Computed values

Calculations on KCs2I3 (No. 164) with r²SCAN+SOC (remark: doubtful: it includes the strain energy of another functional's geometry) yield an E_f of -1.86 eV/atom.

Calculations on α-Ga2O3 (R-3c) with LDA yield an E_f of -2.19 eV/atom. Experiment gives Ga2O3 (monoclinic, C2/m) a formation enthalpy of -1089.1 kJ/mol (298 K).

With r²SCAN, we obtain for ZnLi3Ru2Zr6 (No. 107) an E_f of -0.11 eV/atom.

With mBEEF, we obtain for Pt2NiSi4 (R-3m) (remark: doubtful: it includes the strain energy of another functional's geometry) an E_f of -0.46 eV/atom.

With r²SCAN, we obtain for Ga2VNb3C2 (No. 156) an E_f of -0.61 eV/atom.

Calculations on AgCuMgGeO4 (No. 82) with LDA yield an E_f of -1.56 eV/atom.

Calculations on Zn5Sc4Ca (No. 123) with PET-OMAD-S (machine-learned potential) yield an E_f of -0.36 eV/atom.

With rev-vdW-DF2, we obtain for AgPtY (No. 63) (remark: doubtful: it includes the strain energy of another functional's geometry) an E_f of -0.84 eV/atom.

With r²SCAN, we obtain for PbGe5Se6 (No. 189) an E_f of -0.07 eV/atom.

With vdW-DF3-opt1, we obtain for Al4In3AuBa2 (No. 115) (remark: doubtful: it includes the strain energy of another functional's geometry) an E_f of -0.39 eV/atom.

Calculations on InSbGeTe4 (No. 160) with LDA yield an E_f of -0.16 eV/atom.

With PET-OMat-S (machine-learned potential), we obtain for Ta3NbMo4 (Im-3m) an E_f of -0.16 eV/atom.

With MACE-MPA-0 (machine-learned potential), we obtain for Ag2BaO2 (No. 141) an E_f of -1.23 eV/atom.

Calculations on Ni3Pt2Co2 (No. 12) with PBEsol yield an E_f of -0.06 eV/atom.

Calculations on CuAg3 (P63/mmc) with SCAN (remark: doubtful: it includes the strain energy of another functional's geometry) yield an E_f of 0.09 eV/atom.

With HSE06, we obtain for CuPt3 (No. 123) (remark: doubtful: it includes the strain energy of another functional's geometry) an E_f of -0.09 eV/atom.

Calculations on Au4Pd2Ca (No. 139) with rev-vdW-DF2 (remark: doubtful: it includes the strain energy of another functional's geometry) yield an E_f of -0.42 eV/atom.

Calculations on Cd4Ni16Lu3Y (No. 215) with r²SCAN yield an E_f of -0.34 eV/atom.

With MACE-MPA-0 (machine-learned potential), we obtain for Hf6MnAsP (P-6) an E_f of -0.67 eV/atom.

Calculations on V2Pb2SrO8 (No. 166) with PBEsol yield an E_f of -2.27 eV/atom.

Calculations on RbCr5S8 (C2/m) with SOGGA11 (remark: doubtful: it includes the strain energy of another functional's geometry) yield an E_f of -0.72 eV/atom.

Calculations on Nb2Ta2TiC4 (No. 8) with rev-vdW-DF2 (remark: doubtful: it includes the strain energy of another functional's geometry) yield an E_f of -0.74 eV/atom.

With PBEsol, we obtain for CdPbSn2Te4 (No. 65) an E_f of -0.29 eV/atom.

With r²SCAN+SOC, we obtain for Zr3AlC (Cmcm) (remark: doubtful: it includes the strain energy of another functional's geometry) an E_f of -0.71 eV/atom.